First-principles data

Task: estimate the PET-OMAD-S (machine-learned potential) result for a C dopant on a Si site (site 7 of 10) in SnGe3Si10 (R3m) (1 in every 30 substituted).
Answer: substitution energy 1.42 eV

Task: estimate the hybrid DFT (HSE06) result for a CuAg4(100) slab (P4/nmm) (thickness t = 7.1 Å).
Answer: density of states within about 0.2 eV of the Fermi level 0.245 states/eV per atom

Task: estimate the PET-OMat-S (machine-learned potential) result for Pt2PdCoSe6 (R-3).
Answer: shear modulus (Hill average) 18.85 GPa, Young's modulus (Hill average) 50.50 GPa, elastic constant C11 124.1 GPa, elastic constant C12 50.13 GPa, elastic constant C13 31.26 GPa and elastic constant C33 52.06 GPa

Task: estimate the PBEsol+D3(BJ) result for a 2D slab of Sb2SeTe2 (P-1) (1L nanosheet).
Answer: ionization potential 5.11 eV

Task: estimate the DFT (r2SCAN) result for ordered Cd2SnSe1.5S2.5 (Pm).
Answer: calculated band gap 1.82 eV

Q: What does DFT (LDA) give for Ga6Al15Si2P19 (Cm) (close pair)?
A: The calculated widest gap near the Fermi level is 0.482 eV and the calculated gap between filled and empty levels is 0.000 eV.

Task: estimate the PBEsol+U result for a Se dopant on an O site (site 9 of 9) in V3Ba2O9 (P21) (1 in every 18 substituted).
Answer: net spin moment of the cell 2 μB and largest spin moment on one atom 1.019 μB

Task: estimate the DFT (PBEsol) result for a neutral native O interstitial in ordered Mg0.125Cd0.25Zn0.625O (Pm) (32-atom supercell, elemental reference states).
Answer: defect formation energy 1.49 eV

Task: estimate the hybrid DFT (HSE06) result for ZnRuSrP (P4/nmm).
Answer: density of states within about 0.4 eV of the Fermi level 0.330 states/eV per atom

Q: What does optB86b-vdW give for PtNi12Sb3 (P4/mmm) (remark: doubtful: it includes the strain energy of another functional's geometry)?
A: The energy of formation is -0.12 eV per atom.

Task: estimate the MACE-MPA-0 (machine-learned potential) result for a Ni2Ge3O8(100) slab (C2/m) (thickness t = 4.7 Å).
Answer: surface energy 0.81 J/m²

Task: estimate the PET-OMAD-S (machine-learned potential) result for ordered AgCl0.5I0.25Br0.25 (I-4).
Answer: energy of formation -0.36 eV per atom

Q: What does DFT (r2SCAN) give for V3NbSr5O15 (P3m1) (remark: doubtful)?
A: The hole mass (harmonic mean over directions) is 1.645 m_e.

Task: estimate the DFT (r2SCAN) result for an AlPd2(100) slab (Pnma) (thickness t = 8.1 Å).
Answer: calculated band gap 0.00 eV

Q: What does PET-OMAD-S (machine-learned potential) give for the (110) surface of WPt2Ge3 (Pmc21) (10.1 Å film)?
A: The surface energy is 1.62 J/m².

Q: What does DFT (r2SCAN) give for a Zn dopant on an Au site (next to 7 In and 1 Sb) in In4Au3Sb2 (P3m1) (1 in every 12 substituted) (remark: doubtful)?
A: The substitution energy is 0.84 eV.

Q: What does DFT (r2SCAN) give for TiHf2N2 (C2/m)?
A: The shortest distance between two atoms is 2.044 Å.

Q: What does hybrid DFT (HSE06) give for the (001) surface of SbP5 (P21/m) (10.8 Å film) (remark: doubtful: it includes the strain energy of another functional's geometry)?
A: The surface energy is 0.31 J/m².

Q: What does hybrid DFT (HSE06) give for a neutral vacant N site (site 4 of 4) in NbTi4CN4 (R3m) (40-atom simulation cell)?
A: The density of states within about 0.4 eV of the Fermi level is 0.317 states/eV per atom.

Q: What does DFT (r2SCAN) give for a Br dopant on a Se site (next to 2 Hf and 1 Te) in a sheet of HfTeSe4 (1 in every 24 substituted)?
A: The lattice constant a is 3.901 Å, the lattice constant b is 6.848 Å, the height between the outermost atoms is 3.186 Å, the mean distance from the doped site to its 3 nearest neighbours is 2.935 Å and the change in area per atom is 1.652 %.

Task: estimate the optB88-vdW result for a Lu dopant on a Sr site in strontium dioxide (Cmcm) (1 in every 12 substituted).
Answer: net spin moment of the cell 1 μB and largest spin moment on one atom 0.401 μB

Task: estimate the HSE03 result for a 2D slab of ordered SnPtS0.5Se3.5 (Cm) (2-layer slab).
Answer: calculated band gap 1.47 eV

Task: estimate the MACE-MPA-0 (machine-learned potential) result for a Pt3V(100) slab (P21/m) (thickness t = 9.4 Å).
Answer: surface energy 1.87 J/m²

Q: What does DFT (PBEsol) give for V3Ru (Cmcm)?
A: The energy of formation is -0.30 eV per atom.

Q: What does DFT (PBEsol) give for HfPd2In (P4/mmm) (under +1.6% of biaxial strain in the (001) plane (on the ordered crystal's own axes))?
A: The lattice constant a is 3.401 Å and the lattice constant c is 6.207 Å.

Q: What does v2-sregTM give for a GaZrSe(100) slab (P4/nmm) (thickness t = 3.7 Å)?
A: The density of states within about 0.2 eV of the Fermi level is 0.497 states/eV per atom.

Q: What does HSE12s give for a CuPt3Mn(001) slab (Cmcm) (thickness t = 3.9 Å) (remark: not the ground state)?
A: The work function is 4.95 eV.

Task: estimate the DFT (r2SCAN) result for Bi substituting for Se in Zn4S3Se (P63mc) (1 in 6).
Answer: substitution energy 3.40 eV

Q: What does DFT (PBEsol) give for Fe substituting for Al (next to 5 Al, 4 Ni and 4 Pt) in RhPtNiAl3 (P4mm) (1 in 12)?
A: The density of states within about 0.4 eV of the Fermi level is 0.489 states/eV per atom, the spin polarisation near the Fermi level is -23.13 %, the net spin moment of the cell is 3.335 μB and the largest spin moment on one atom is 2.857 μB.

Task: estimate the BEEF-vdW result for LiWF6 (Fm-3m) (remark: doubtful: the average over energy may be far from the value at the Fermi level itself, and can even change the other way).
Answer: density of states within about 0.4 eV of the Fermi level 0.983 states/eV per atom

Q: What does PET-MAD-S 1.6 (machine-learned potential) give for Ti6SiC2N2 (C2/m)?
A: The bulk modulus is 185 GPa.

Q: What does N12-SX give for neutral O at an interstitial site in Zn2Cd4S3Te3 (P3m1) (36-atom simulation cell)?
A: The calculated widest gap near the Fermi level is 1.434 eV and the calculated gap between filled and empty levels is 1.434 eV.